Computed values

## hexagonal yttrium disilicide, Ag-for-Y substitution, 1 in 8
r2SCAN+SOC results
energy of substitution: 3.7 eV

## Zn9Sc2Ca (#12), Au-for-Zn substitution (site 2 of 3), 1 in 27
HSE06 hybrid DFT results
energy of substitution: -0.6 eV

## potassium germyl (#11), Sb-for-Ge substitution, 1 in 6
HSE06 hybrid DFT results
energy of substitution: 1.7 eV

## InGaSe2 (P-6m2), Mg substituting for Ga (next to 1 In and 3 Se), 1 in 12
GAM results
remark: doubtful: it includes the strain energy of another functional's geometry
energy of substitution: 0.4 eV

## Co2WSi2 (I4/mmm), Nb substituting for W, 1 in 5
r2SCAN+rVV10+SOC results
remark: doubtful: it includes the strain energy of another functional's geometry
energy of substitution: -2.3 eV

## Ga2In5As7 (#1), Te-for-As substitution (site 7 of 7), 1 in 14
DFT (PBEsol) results
remark: doubtful
energy of substitution: 0.3 eV

## Ti6MnP2 (P31m), W substituting for Ti (12-fold site), 1 in 18
r2SCAN+rVV10+SOC results
remark: doubtful: it includes the strain energy of another functional's geometry
energy of substitution: 0.5 eV

## WHfSi (#62), Ge-for-Si substitution, 1 in 8
HSE06 hybrid DFT results
energy of substitution: 0.5 eV